Calculated properties

crystal & symmetry & system & theory & remark & pair interaction energy E$_{int}$ (negative values indicate attraction) [eV] \\
\hline
Mg$_{6}$Zn$_{2}$Te$_{7}$I & Cm & far pair & DFT (PBEsol) & doubtful & -0.619 \\
Mo4S2AsTe5 & Cm & middle pair & r2SCAN+rVV10 & doubtful & 0.362 \\
GaGe$_{8}$Si$_{3}$ & P1 & middle pair & GFN1-xTB (tight binding) & - & -0.236 \\
Te8I & C2 & far pair & DFT-LDA & doubtful: it includes the strain energy of another functional's geometry & -0.232 \\
Li$_{8}$BC$_{7}$ & C2/m & far pair & DFT-LDA & doubtful: it includes the strain energy of another functional's geometry & -0.013 \\
Ga$_{7}$HgAs$_{8}$ & Cm & close pair & GFN1-xTB (tight binding) & - & 0.314 \\
Hf4S5ClSe2 & P3m1 & far pair & r2SCAN+D3(BJ) & - & -0.004 \\
Cd$_{3}$Ag$_{2}$Hg$_{10}$Te$_{15}$ & P1 & close pair & DFT-LDA & doubtful: it includes the strain energy of another functional's geometry & 0.097 \\